DFT results

| crystal | symmetry | system | theory | remark | electron effective mass [m_e] |
|---|---|---|---|---|---|
| Zn₂Sn₂SiO₈ | C2/m | - | PBEsol+D3(BJ) | - | 0.24 |
| Pb₅CdSe₃Te₃ | P3m1 | (112̄0) in-plane biaxial strain of -3% | r²SCAN | doubtful | 0.20 |
| Sr2ZrHfO6 | Fm-3m | on the lattice of Sr2ZrTiO6 | HISS | - | 0.45 |
| Pb₄MgSeTe₄ | I4/mmm | - | r²SCAN | - | 0.19 |
| YVO₄ | I4₁/amd | (100) in-plane biaxial strain of +1% | r²SCAN | - | 1.20 |
| ZrTiSnS₆ | R3 | - | LDA | doubtful: the gap is so narrow that the bands may be inverted | 0.70 |
| ScAg₃As₂O₈ | C2/m | (100) in-plane biaxial strain of +0.8% | MS2 | - | 0.37 |
| Zn₃TlInSe₆ | R3 | - | HSE06 | - | 0.14 |
| Cu₂ZnSnO₄ | P1̄ | P1̄ ordered phase | BLYP | - | 0.45 |
| Ga2Al4P5As | Cm | - | r²SCAN | doubtful | 0.33 |
| tetragonal SrHfO₃ | - | - | LDA | - | 0.60 |
| CH4N2Te | Pnma | - | PBEsol+D3 | - | 1.30 |
| C₂₀H₁₄N₂ | P1̄ | under 3 GPa pressure | r²SCAN+D3(BJ) | - | 2.16 |
| Cd₂SiGeP₃Bi | P1 | - | LDA | - | 0.06 |
| KCN | R3m | under 5 GPa pressure | r²SCAN | - | 0.79 |
| Cs₂ScI₅ | P4/mmm | [001] axis strained uniaxially by -0.75% | LAK | doubtful | 2.65 |
| ZnAl4As4S | R3m | - | rSCAN | doubtful | 0.34 |
| CuC₆F₅ | Cmcm | - | r²SCAN+D3(BJ) | - | 1.46 |
| Mg₂Sc₃GaO₈ | R3̄m | - | PBEsol | - | 0.39 |
| Sb₂Ga₃As₅ | Imm2 | - | PBEsol | - | 0.16 |
| high-pressure clinoenstatite (MgSiO3) | C2/c | +2% biaxial strain in the (100) plane | WC | - | 0.41 |
| Lu2ScAlO6 | C2/m | -1.5% uniaxial strain along [010] | N12 | - | 0.66 |
| Sr5N2Se2 | C2/m | at 8 GPa | r²SCAN | doubtful | 0.30 |
| In₂WO₆ | I4̄2m | - | r²SCAN | - | 0.48 |
| C8H6O4S2W | P-1 | at 2 GPa | HSE06+D3 | - | 2.76 |
| CdZn₆Se₇ | R3m | (0001) plane strained biaxially by +1.5%, remaining dimensions unchanged | r²SCAN+D3(BJ) | - | 0.12 |
| Hf₂Ni₂AlAs | I4̄2d | [001] axis strained uniaxially by +2% | r²SCAN | doubtful | 0.54 |
| HfZrMo₄O₁₆ | C2 | - | vdW-DF2 | - | 1.69 |
| Rb2CaSnTe4 | I-42m | - | AK13 | - | 0.62 |
| Al₄B₂N₄AsP | Cm | - | LDA | - | 0.32 |
| Mg2SnZnO4 | P2/m | - | SCAN | - | 0.48 |
| C5H13N3O3 | P-1 | -1% biaxial strain in the (001) plane | HSE06+D3(BJ) | doubtful | 5.83 |